First-principles data

r2SCAN, with independent particles predicts that Hg6Hf in P4/mmm has a film extinction coefficient at 193 nm of 1.57 and a n_film(193 nm) of 0.63.
r2SCAN meta-GGA predicts that Ni4Sc3Y in R-3m has a cell volume per atom of 16.6 Å^3/atom.
r2SCAN meta-GGA gives monoclinic zirconia in P21/c a κL along the highest-κ direction at 300 K (r2SCAN, BTE) of 11.65 W/(m K).
r2SCAN meta-GGA predicts that ScLuO2 in R-3m has a spectral width of the hyperbolic region of 0.82 eV, a C* of 12, a L* of 76, a color coordinate a* of -7, a b* of 9 and a solar-weighted absorptance of a planar surface of 59 %.
r2SCAN+U, for one domain at 0 K predicts that RbNa2CrO4 in I-42m has a magnitude of d33 along [001] of 0.0 pC/N.
r2SCAN+rVV10 predicts that Ni5SbTe2 in I4/mmm has a cell volume per atom of 16.9 Å^3/atom.
r2SCAN meta-GGA gives Ti2Si2O7 in C2/m a shear modulus of elasticity of 75 GPa and a modulus of elasticity of 197 GPa.
HSE06 hybrid DFT gives InY3S6 in Pnnm a cell volume per atom of 21.2 Å^3/atom.
AMSET without the carriers' screening of phonons (r2SCAN's bands fitted to HSE06's, with spin-orbit coupling) gives Bi3Se4Br in C2/m a p-type carrier mobility at 600 K computed with AMSET of 4 cm² V⁻¹ s⁻¹, an AMSET power factor S²σ at optimal hole doping at 600 K of 3.0 μW/(cm K²), a S (AMSET, p = 10¹⁹ cm⁻³, T = 600 K) of 410 uV/K, a peak p-type ZT at 600 K with an assumed lattice thermal conductivity of 0.17, a hole mobility μh at 600 K along the second-highest-mobility axis (AMSET) of 2 cm² V⁻¹ s⁻¹ and a hole POP scattering rate at 600 K (undoped crystal) of 353.1 per ps.
Meep, on r2SCAN+U with the gap of HSE06 predicts that CuGd3O6 in P-1 has a wire-grid ER (365 nm) of 9.6 dB and a wire grid polariser transmission at 365 nm of 76 %.
r2SCAN+rVV10 gives CuTi4Se8 in F-43m a calculated band gap of 0.00 eV.
r2SCAN meta-GGA predicts that CoMn2Ge in Imm2 has a shear modulus of elasticity of 44 GPa and a modulus of elasticity of 117 GPa.
r2SCAN+rVV10 gives LiSi2P3 in Cc a magnetic moment of 0.00 μ_B/atom.
r2SCAN+U predicts that tetragonal strontium titanate in I4/mcm has a magnetic moment of 0.00 μ_B/atom.
r2SCAN meta-GGA gives Ca2Pd2Bi in Fdd2 a shear modulus of elasticity of 19 GPa and a modulus of elasticity of 52 GPa.
r2SCAN meta-GGA gives Nb3Zr(0 1 0) surface in Immm an E_vac − EF of 4.48 eV.
r2SCAN meta-GGA gives Ga2Ag2Se3S in C2 a density of 5.42 g/cc, a decomposition energy (negative if stable) of 2 meV per atom and a cohesive energy of the solid of 3.31 eV per atom.
r2SCAN+rVV10 predicts that Ni4Sc3Si4(1 2 1) surface in Immm (non-spin-polarized) has an E_vac − EF of 4.27 eV.
r2SCAN meta-GGA gives FeHo3O6 in R-3 a density of 8.03 g/cc and a decomposition energy (negative if stable) of 36 meV per atom.
HSE06 hybrid DFT gives Mo3InMn2Se8 in R-3m a calculated band gap of 1.32 eV.
HSE06 hybrid DFT predicts that SnCa6O8 in Fm-3m has a BTE-calculated a-axis lattice thermal conductivity κL at T = 300 K at the HSE06 level of 8.09 W/(m K), a lattice thermal conductivity along the b axis at 300 K from the Boltzmann transport equation with HSE06 of 8.09 W/(m K), a HSE06 κph(300 K) along the crystallographic c axis from the Peierls–Boltzmann equation of 8.09 W/(m K), a mean free path above which phonons carry half of the heat at 300 K (Boltzmann transport, HSE06) of 47.2 nm, an isotropic average of κl at 300 K in the absence of isotopic disorder (HSE06 Boltzmann transport calculation) of 8.22 W/(m K) and a four-phonon scattering rate normalized to the total rate for heat-carrying phonons at 300 K (BTE at the HSE06 level) of 4.1 %.
Boltzmann transport at a constant relaxation time (r2SCAN's bands fitted to HSE06's, with spin-orbit coupling) gives In2PbK2O6 in C2/m (temperature: 900, bands: hse06, doping: 19) a CRTA Seebeck coefficient α at 900 K for 10¹⁹ cm⁻³ electron doping of -325 uV/K, a conductivity effective mass m*c for 10¹⁹ cm⁻³ n-type doping at 900 K of 0.44 m_0, an electron Fermi-surface complexity factor (carrier density 10¹⁹ cm⁻³, T = 900 K) of 0.9, a power factor S²σ at optimal electron doping at 900 K for a relaxation time of 10 fs of 13.0 μW/(cm K²), a best-axis power factor S²σ at optimal electron doping at 900 K for a relaxation time of 10 fs of 16.0 μW/(cm K²) and an n-type PF_best/PF_worst at 900 K and the optimal doping for the best axis of 2.3.
r2SCAN meta-GGA predicts that MoAl6Sr4O16 in I-4m2 has a magnetic moment of 0.00 μ_B/atom.
a photodiode's simulation (drift-diffusion, with HSE06's gap and AMSET on r2SCAN's bands) predicts that Ba2TeF2 in P-3m1 (wavelength: 193, thickness: 2000, diameter: 80, bias: 5, gap: HSE06, bands: semilocal) has a photodiode 3 dB bandwidth of 0.64 GHz, a photodiode quantum efficiency (QE) at 193 nm of 100 %, a bandwidth-efficiency product of 0.64 GHz and a saturation photocurrent density of 43.5 A/cm².
r2SCAN+rVV10 predicts that W3Se5S in C2/m has a shear modulus of elasticity of 38 GPa and a modulus of elasticity of 92 GPa.
DFT (PBEsol) gives CaNb2Tc3 in P4/mmm a formation energy from the elements of 0.06 eV per atom.
r2SCAN+rVV10 predicts that TmAgTe2 in P-3m1 (remark: 4f moments left out) has a magnetic moment of 0.00 μ_B/atom.
Meep, on PBEsol predicts that Ni3Cu2Se8 in C2/m (gap: HSE06, wavelength: 193, period: 100, width: 30, height: 150) has a wire-grid polarisation extinction ratio for 193 nm light of 24.9 dB and a wire grid polarizer transmission (193 nm) of 28 %.
a fit to the RPA's screening (on r2SCAN's bands) predicts that ordered Cd0.25Zn0.75Se in P-43m has an inverse screening length μ of 1.21 Å⁻¹.
r2SCAN meta-GGA gives Pd3NiCaO8(0001) surface in R-3m an E_vac − E_VBM of 3.31 eV.
r2SCAN meta-GGA gives AgCu7 in Fm-3m a spectral width of the hyperbolic region of 0.00 eV, a L* of 85.5, a minimum plasma energy over polarizations of 8.69 eV, a ratio of the two largest principal plasma energies (smaller/larger) of 1, a luminous transmittance in daylight (200 nm film) of 0.00 % and a negative of the ratio of the real to the imaginary part of the permittivity at 555 nm of 1.06.
Boltzmann equation in r2SCAN+rVV10, with Zn's mass set to 24.3 gives chalcopyrite zinc silicon arsenide (temperature: 300, grain: 20, mass of: Zn, mass: 24.3) a κl,avg (T = 300 K, grain size 20 nm, BTE/r2SCAN, mass of one species altered) of 5.49 W/(m K).